DFT results

formula; symmetry; case; functional; remark; result
rhombohedral indium gallium zinc oxide; R3m; substitutional titanium impurity at the gallium site, orientationally averaged, ordered configuration, 1×10²⁰ cm⁻³ defects in the +1 charge state, without scattering by free carriers; r2SCAN + T-matrix and Boltzmann transport; "this method missed its lab check on dopants that give free carriers; the defect's scattering is probably a little low; the real, disordered material conducts heat much less well"; "lattice thermal conductivity at 300 K (free paths limited by boundaries to 20 nm) 5.58 W/(m K); lattice thermal conductivity at 300 K (free paths limited by boundaries to 100 nm) 10.1 W/(m K); lattice thermal conductivity at 300 K (free paths limited by boundaries to 1000 nm) 17.1 W/(m K)"
wurtzite gallium nitride; -; substitutional rhodium impurity at the gallium site, direction-averaged, q = +2, n_def = 1e20 cm⁻³, carrier-phonon scattering not included; HSE06 (partly with r2SCAN force constants) + T-matrix and Boltzmann transport; "the same calculation in r2SCAN missed its lab check on dopants that give free carriers; the defect's scattering is probably a little low; from a small supercell, whose images affect the defect strongly"; "lattice thermal conductivity at 300 K (free paths limited by boundaries to 20 nm) 16.1 W/(m K); lattice thermal conductivity at 300 K (free paths limited by boundaries to 100 nm) 34.4 W/(m K); lattice thermal conductivity at 300 K (free paths limited by boundaries to 1000 nm) 69.5 W/(m K)"
w-aluminum nitride; -; substitutional lithium impurity at the aluminum site, 1×10^20 uncharged defects per cm³, each with 2 unpaired electrons; r2SCAN + T-matrix and Boltzmann transport; "this method missed its lab check; leaves out scattering by the defect's spin or reorientation; the change in the bonds probably reaches beyond the atoms calculated; rough, as its electronic state depends on the k-points"; "lattice thermal conductivity at 300 K (perpendicular to c) 142 W/(m K); lattice thermal conductivity at 300 K (along c) 136 W/(m K)"
wurtzite indium nitride; P6₃mc; substitutional arsenic impurity at the indium site, direction-averaged, q = +2, n_def = 1e20 cm⁻³, carrier-phonon scattering not included; r2SCAN + T-matrix and Boltzmann transport; "this method missed its lab check on dopants that give free carriers; the defect's scattering is probably a little low"; "lattice thermal conductivity at 300 K (free paths limited by boundaries to 20 nm) 9.49 W/(m K); lattice thermal conductivity at 300 K (free paths limited by boundaries to 100 nm) 20.5 W/(m K); lattice thermal conductivity at 300 K (free paths limited by boundaries to 1000 nm) 39.3 W/(m K)"
alpha-Ga2O3; R-3c; P on O's site, charge -1, no free-carrier scattering, 1e20 defects/cm³, averaged over directions; r2SCAN + T-matrix and Boltzmann transport; "this method missed its lab check on dopants that give free carriers; the defect's scattering is probably a little low"; lattice thermal conductivity at 300 K (with only the defect's force-constant change) 12.7 W/(m K)
B1 magnesium oxide; -; substitutional cerium impurity at the magnesium site, +2 charge state, excluding phonon scattering by free carriers; r2SCAN + T-matrix and Boltzmann transport; "this method missed its lab check on dopants that give free carriers; the defect's scattering is probably a little low"; "lattice thermal conductivity at 300 K (1e17 defects/cm³) 53.7 W/(m K); lattice thermal conductivity at 300 K (1e18 defects/cm³) 53.3 W/(m K); lattice thermal conductivity at 300 K (1e19 defects/cm³) 49.7 W/(m K); lattice thermal conductivity at 300 K (1e20 defects/cm³) 34.4 W/(m K); lattice thermal conductivity at 300 K (1e21 defects/cm³) 13.4 W/(m K)"
B3 aluminum antimonide; -; substitutional indium impurity at the aluminum site, neutral, defect concentration 1 × 10²⁰ cm⁻³; r2SCAN + T-matrix and Boltzmann transport; this method missed its lab check; "lattice thermal conductivity at 300 K (free paths limited by boundaries to 20 nm) 5.10 W/(m K); lattice thermal conductivity at 300 K (free paths limited by boundaries to 100 nm) 11.4 W/(m K); lattice thermal conductivity at 300 K (free paths limited by boundaries to 1000 nm) 21.3 W/(m K)"
zinc-blende silicon carbide; -; substitutional bromine impurity at the carbon site, +3 charge state, excluding phonon scattering by free carriers; PBEsol (partly with r2SCAN force constants) + T-matrix and Boltzmann transport; "the same calculation in r2SCAN missed its lab check on dopants that give free carriers; the defect's scattering is probably a little low; may not be converged in the phonon mesh; from a small supercell, whose images affect the defect strongly"; "lattice thermal conductivity at 300 K (1e17 defects/cm³) 479 W/(m K); lattice thermal conductivity at 300 K (1e18 defects/cm³) 452 W/(m K); lattice thermal conductivity at 300 K (1e19 defects/cm³) 351 W/(m K); lattice thermal conductivity at 300 K (1e20 defects/cm³) 184 W/(m K)"
rutile germanium dioxide; P4₂/mnm; substitutional indium impurity at the germanium site, q = -1, defect density 1×10²⁰ cm⁻³, without phonon-carrier scattering; PBEsol (partly with r2SCAN force constants) + T-matrix and Boltzmann transport; "the same calculation in r2SCAN missed its lab check on dopants that give free carriers; the defect's scattering is probably a little low"; "lattice thermal conductivity at 300 K (perpendicular to c) 29.1 W/(m K); lattice thermal conductivity at 300 K (along c) 47.9 W/(m K)"
rutile tin dioxide; -; substitutional yttrium impurity at the tin site, direction-averaged, q = -1, n_def = 1e20 cm⁻³, carrier-phonon scattering not included; PBEsol (partly with r2SCAN force constants) + T-matrix and Boltzmann transport; "the same calculation in r2SCAN missed its lab check on dopants that give free carriers; the defect's scattering is probably a little low"; "lattice thermal conductivity at 300 K (free paths limited by boundaries to 20 nm) 9.92 W/(m K); lattice thermal conductivity at 300 K (free paths limited by boundaries to 100 nm) 17.9 W/(m K); lattice thermal conductivity at 300 K (free paths limited by boundaries to 1000 nm) 27.0 W/(m K)"
zinc-blende GeSi; F-43m; Ru on Ge's site, ordered model, neutral, 1e20 defects/cm³; PBEsol (partly with r2SCAN force constants) + T-matrix and Boltzmann transport; "the same calculation in r2SCAN missed its lab check; from a small supercell, whose images affect the defect strongly; the real, disordered material conducts heat much less well"; "lattice thermal conductivity at 300 K (free paths limited by boundaries to 20 nm) 7.77 W/(m K); lattice thermal conductivity at 300 K (free paths limited by boundaries to 100 nm) 17.1 W/(m K); lattice thermal conductivity at 300 K (free paths limited by boundaries to 1000 nm) 36.0 W/(m K)"
cubic BAs; F-43m; In on B's site, neutral; HSE06 (partly with r2SCAN force constants) + T-matrix and Boltzmann transport; "the same calculation in r2SCAN missed its lab check; from a small supercell, whose images affect the defect strongly"; "lattice thermal conductivity at 300 K (1e17 defects/cm³) 1580 W/(m K); lattice thermal conductivity at 300 K (1e18 defects/cm³) 1300 W/(m K); lattice thermal conductivity at 300 K (1e19 defects/cm³) 550 W/(m K); lattice thermal conductivity at 300 K (1e20 defects/cm³) 138 W/(m K); lattice thermal conductivity at 300 K (1e21 defects/cm³) 42.1 W/(m K)"
alpha-alumina; -; substitutional silver impurity at the aluminum site, 1E20 defects/cm3 of charge -2, Ag relaxes away from the ideal site, no phonon scattering by carriers, direction-averaged; PBEsol (partly with r2SCAN force constants) + T-matrix and Boltzmann transport; "the same calculation in r2SCAN missed its lab check on dopants that give free carriers; the defect's scattering is probably a little low; may not be converged in the phonon mesh"; lattice thermal conductivity at 300 K (with only the defect's force-constant change) 27.8 W/(m K)
bromellite (beryllium oxide); -; substitutional zinc impurity at the beryllium site, q = -2, defect density 1×10²⁰ cm⁻³, without phonon-carrier scattering; HSE06 (partly with r2SCAN force constants) + T-matrix and Boltzmann transport; "the same calculation in r2SCAN missed its lab check on dopants that give free carriers; the defect's scattering is probably a little low"; "lattice thermal conductivity at 300 K (perpendicular to c) 110 W/(m K); lattice thermal conductivity at 300 K (along c) 113 W/(m K)"
beta-silicon nitride; -; interstitial hydrogen, direction-averaged, q = +1, n_def = 1e20 cm⁻³, carrier-phonon scattering not included; PBEsol (partly with r2SCAN force constants) + T-matrix and Boltzmann transport; "the same calculation in r2SCAN missed its lab check on dopants that give free carriers; the defect's scattering is probably a little low; this method makes the pure crystal's conductivity far too high"; lattice thermal conductivity at 300 K (with only the defect's force-constant change, as if it had no mass) 141 W/(m K)
germanium-I; -; interstitial zinc, neutral, defect concentration 1 × 10²⁰ cm⁻³; r2SCAN + T-matrix and Boltzmann transport; "this method missed its lab check; sensitive to a small gap between the defect's levels"; "lattice thermal conductivity at 300 K (free paths limited by boundaries to 20 nm) 6.59 W/(m K); lattice thermal conductivity at 300 K (free paths limited by boundaries to 100 nm) 12.2 W/(m K); lattice thermal conductivity at 300 K (free paths limited by boundaries to 1000 nm) 19.8 W/(m K)"
zinc-blende aluminum arsenide; -; substitutional hydrogen impurity at the arsenic site, 1E20 defects/cm3 of charge +2, H relaxes away from the ideal site, phonon scattering by carriers not included; HSE06 (partly with r2SCAN force constants) + T-matrix and Boltzmann transport; the same calculation in r2SCAN missed its lab check on dopants that give free carriers; lattice thermal conductivity at 300 K (with only the defect's mass change) 55.6 W/(m K)
cubic indium arsenide; F4̄3m; substitutional erbium impurity at the indium site, neutral, defect concentration 1 × 10²⁰ cm⁻³; PBEsol (partly with r2SCAN force constants) + T-matrix and Boltzmann transport; "the same calculation in r2SCAN missed its lab check; the host's gap nearly or wholly closes in this functional"; "lattice thermal conductivity at 300 K (with only the defect's mass change) 17.9 W/(m K); lattice thermal conductivity at 300 K (with only the defect's force-constant change) 11.8 W/(m K)"
zinc-blende indium phosphide; -; substitutional titanium impurity at the indium site, q = +1, defect density 1×10²⁰ cm⁻³, without phonon-carrier scattering; r2SCAN + T-matrix and Boltzmann transport; "this method missed its lab check on dopants that give free carriers; the defect's scattering is probably a little low"; lattice thermal conductivity at 300 K (with only the defect's force-constant change) 34.0 W/(m K)
zinc-blende gallium antimonide; F4̄3m; substitutional boron impurity at the antimony site, q = -2, defect density 1×10²⁰ cm⁻³, without phonon-carrier scattering; PBEsol (partly with r2SCAN force constants) + T-matrix and Boltzmann transport; "the same calculation in r2SCAN missed its lab check on dopants that give free carriers; the defect's scattering is probably a little low; the host's gap nearly or wholly closes in this functional"; "lattice thermal conductivity at 300 K (free paths limited by boundaries to 20 nm) 3.11 W/(m K); lattice thermal conductivity at 300 K (free paths limited by boundaries to 100 nm) 6.14 W/(m K); lattice thermal conductivity at 300 K (free paths limited by boundaries to 1000 nm) 12.1 W/(m K)"
zinc-blende gallium arsenide; -; substitutional gold impurity at the gallium site, q = -2, defect density 1×10²⁰ cm⁻³, without phonon-carrier scattering; HSE06 (partly with r2SCAN force constants) + T-matrix and Boltzmann transport; "the same calculation in r2SCAN missed its lab check on dopants that give free carriers; from a small supercell, whose images affect the defect strongly"; lattice thermal conductivity at 300 K (with only the defect's mass change) 27.3 W/(m K)
zinc-blende aluminum phosphide; F4̄3m; substitutional fluorine impurity at the phosphorus site, 1E20 defects/cm3 of charge +2, F relaxes away from the ideal site, phonon scattering by carriers not included; HSE06 (partly with r2SCAN force constants) + T-matrix and Boltzmann transport; "the same calculation in r2SCAN missed its lab check on dopants that give free carriers; the defect's scattering is probably a little low"; "lattice thermal conductivity at 300 K (free paths limited by boundaries to 20 nm) 9.40 W/(m K); lattice thermal conductivity at 300 K (free paths limited by boundaries to 100 nm) 16.7 W/(m K); lattice thermal conductivity at 300 K (free paths limited by boundaries to 1000 nm) 26.6 W/(m K)"
cubic carbon; Fd3̄m; substitutional tellurium atom, q = +2, defect density 1×10²⁰ cm⁻³, without phonon-carrier scattering; PBEsol (partly with r2SCAN force constants) + T-matrix and Boltzmann transport; "the same calculation in r2SCAN missed its lab check on dopants that give free carriers; from a small supercell, whose images affect the defect strongly"; "lattice thermal conductivity at 300 K (free paths limited by boundaries to 20 nm) 63.4 W/(m K); lattice thermal conductivity at 300 K (free paths limited by boundaries to 100 nm) 167 W/(m K); lattice thermal conductivity at 300 K (free paths limited by boundaries to 1000 nm) 297 W/(m K)"
zinc-blende boron phosphide; -; interstitial hydrogen, q = +1, defect density 1×10²⁰ cm⁻³, without phonon-carrier scattering; r2SCAN + T-matrix and Boltzmann transport; "this method missed its lab check on dopants that give free carriers; rough, as an atom is too loosely held to be harmonic; its structure depends on the supercell's size"; lattice thermal conductivity at 300 K (with only the defect's force-constant change, as if it had no mass) 217 W/(m K)